Os2Sr3O9 in R-3m by r2SCAN meta-GGA -> largest atomic moment 0.64 μB, magnetisation 0.00 T, size of the spin polarisation at Fermi level 0.0 %, lead of parallel spins over the best other order -77 meV per magnetic atom
V3NbO6 in R3 by r²SCAN+U -> largest atomic moment 1.99 μB, magnetisation 0.22 T, lead of parallel spins over the best other order -119.6 meV per magnetic atom
CrKF4 in Cmcm by r²SCAN+U -> largest atomic moment 2.37 μB, magnetisation 0.00 T, lead of parallel spins over the best other order -20 meV per magnetic atom
FeMn2O4Br in P4/nmm by DFT (PBE) -> largest atomic moment 3.05 μB, magnetisation 0.43 T, lead of parallel spins over the best other order -104 meV per magnetic atom
Mn2NiP2 in P-4m2 by r2SCAN meta-GGA -> largest atomic moment 3.35 μB, magnetisation 0.00 T, size of the spin polarisation at Fermi level 0.0 %, lead of parallel spins over the best other order -128.3 meV per magnetic atom
Mn2Rb3Cl7 in I4/mmm by DFT (PBE) -> largest atomic moment 4.27 μB, magnetisation 0.00 T, lead of parallel spins over the best other order -83 meV per magnetic atom; vs experiment: ordered moment = 4.3 μB (Sr3Ti2O7 type, for Mn, along c, precipitated from solution, neutron diffraction)
Co2RhSe4 in Imma by r²SCAN+rVV10 -> largest atomic moment 2.03 μB, magnetisation 0.00 T, lead of parallel spins over the best other order -146 meV per magnetic atom
FeCa3NaO5 in C2/m by r²SCAN+U (remark: the magnetic order is undecided) -> largest atomic moment 4.01 μB, magnetisation 0.00 T, lead of parallel spins over the best other order 0.0 meV per magnetic atom
TcWCl7 in C2/m by r²SCAN+U+rVV10 -> largest atomic moment 1.92 μB, magnetisation 0.32 T
FeMn8H in I4/mmm by r2SCAN meta-GGA -> largest atomic moment 3.68 μB, magnetisation 0.00 T, size of the spin polarisation at Fermi level 0.0 %, lead of parallel spins over the best other order -173 meV per magnetic atom
FeMnAcSrO6 in F-43m by r²SCAN+U -> largest atomic moment 3.90 μB, magnetisation 0.79 T, lead of parallel spins over the best other order 9.6 meV per magnetic atom
Fe10Mn3Mg3As8 in P4mm by r2SCAN meta-GGA -> largest atomic moment 4.12 μB, magnetisation 0.50 T, size of the spin polarisation at Fermi level 32 %, lead of parallel spins over the best other order -72.1 meV per magnetic atom
Sc2YSi2 in Pmc21 by r2SCAN meta-GGA (remark: the magnetic order is undecided) -> largest atomic moment 0.14 μB, magnetisation 0.06 T, size of the spin polarisation at Fermi level 8 %, lead of parallel spins over the best other order 4 meV per magnetic atom
FeTlSe2 in C2/m by r²SCAN+rVV10 -> largest atomic moment 3.24 μB, magnetisation 0.00 T, lead of parallel spins over the best other order -494 meV per magnetic atom; vs experiment: ordered moment = 2.1 μB (for Fe, moment perpendicular to chain)
Ta2RuFeO8 in Imm2 by r²SCAN+U -> largest atomic moment 3.94 μB, magnetisation 0.00 T, lead of parallel spins over the best other order -60 meV per magnetic atom
VTi2CrO8 in C2 by r2SCAN meta-GGA -> largest atomic moment 2.27 μB, magnetisation 0.00 T, lead of parallel spins over the best other order -14 meV per magnetic atom
U2AsP in C2/c by r²SCAN+rVV10 -> largest atomic moment 2.22 μB, magnetisation 0.00 T, size of the spin polarisation at Fermi level 0.0 %, lead of parallel spins over the best other order -4 meV per magnetic atom
CaYNi4 in F-43m by r2SCAN meta-GGA -> largest atomic moment 0.11 μB, magnetisation 0.04 T, size of the spin polarisation at Fermi level 28 %
MnNiRhSn in F-43m by DFT (PBE) -> largest atomic moment 3.67 μB, magnetisation 0.85 T, size of the spin polarisation at Fermi level 35 %, lead of parallel spins over the best other order 21 meV per magnetic atom; vs experiment: MnNiRhSn (L2_1 Heusler, Fm-3m): saturation moment per atom = 1.01 μB
RhFeBaNaO6 in R3 by r²SCAN+U (remark: the magnetic order is undecided) -> largest atomic moment 3.87 μB, magnetisation 0.00 T
KPdF4 in P21/c by r2SCAN meta-GGA -> largest atomic moment 0.54 μB, magnetisation 0.00 T, lead of parallel spins over the best other order -28 meV per magnetic atom
LiMn3S4 in I-42m by r2SCAN meta-GGA -> largest atomic moment 3.96 μB, magnetisation 0.00 T, size of the spin polarisation at Fermi level 0.0 %, lead of parallel spins over the best other order -46 meV per magnetic atom
Ni3Mg2CuO6 in Cm by r2SCAN meta-GGA (remark: the magnetic order is undecided) -> largest atomic moment 1.57 μB, magnetisation 0.11 T, size of the spin polarisation at Fermi level 100 %, lead of parallel spins over the best other order -73 meV per magnetic atom
HfCo2 in P63/mmc by r2SCAN meta-GGA -> largest atomic moment 1.54 μB, magnetisation 0.65 T, size of the spin polarisation at Fermi level 48 %
Be3Ni2Co2P in P-4m2 by r2SCAN meta-GGA -> largest atomic moment 1.04 μB, magnetisation 0.00 T, size of the spin polarisation at Fermi level 0.0 %, lead of parallel spins over the best other order -9 meV per magnetic atom
PdHgK2F6 in Fm-3m by r2SCAN meta-GGA -> largest atomic moment 1.31 μB, magnetisation 0.00 T, lead of parallel spins over the best other order -67.9 meV per magnetic atom
PdGd2N2 in I4/mmm by DFT (PBE) -> largest atomic moment 6.77 μB, magnetisation 0.00 T, size of the spin polarisation at Fermi level 0.0 %, lead of parallel spins over the best other order -4 meV per magnetic atom
MnLiF4 in C2/m by r2SCAN meta-GGA -> largest atomic moment 3.22 μB, magnetisation 0.72 T, lead of parallel spins over the best other order 0.0 meV per magnetic atom
Cu7O8 in Cmmm by r2SCAN meta-GGA -> largest atomic moment 0.55 μB, magnetisation 0.00 T, size of the spin polarisation at Fermi level 0.0 %, lead of parallel spins over the best other order -29.4 meV per magnetic atom
spinel CdCr2Se4 in Fd-3m by DFT (PBE) -> largest atomic moment 2.86 μB, magnetisation 0.44 T, lead of parallel spins over the best other order 19 meV per magnetic atom; vs experiment: saturation magnetisation = 0.448 T (spinel, 4.2 K)
NbVCo4Zn2 in P4/mmm by r2SCAN meta-GGA -> largest atomic moment 1.36 μB, magnetisation 0.00 T, size of the spin polarisation at Fermi level 0.0 %
Fe2YCs3O6 in P-3m1 by r²SCAN+U -> largest atomic moment 3.56 μB, magnetisation 0.00 T, lead of parallel spins over the best other order -7 meV per magnetic atom